Y on InGaAs2(001)
functional: r2SCAN with HSE06 band edges
remark: this method failed a lab check: a barrier's change between two contacts on one III–V crystal; this method failed a lab check: a barrier's change between two nitrides or other such compounds on Si or Ge
electron Schottky barrier: -0.35 eV

CaV4O10 (space group #25)
functional: r2SCAN+U
Ca a-axis RMS displacement at 298 K: 0.074 Å
b-axis RMS displacement of Ca at 298 K: 0.096 Å
square root of the c-axis mean-square displacement (MSD) of Ca at 298 K: 0.093 Å
V a-axis RMS displacement at 298 K: 0.067 Å
b-axis RMS displacement of V at 298 K: 0.066 Å
square root of the c-axis mean-square displacement (MSD) of V at 298 K: 0.105 Å

LiGeBO4 (space group #82), antisite Ge on the B sublattice, at the chemical potential limit most favorable to the defect
functional: r2SCAN with HSE06 band edges
midgap formation energy: 0.71 eV

La2BiO5 (space group P21/c), electrons
functional: HSE06+SOC
600 K Seebeck coefficient when doped to 1e+18 carriers per cubic centimeter: -8 uV/K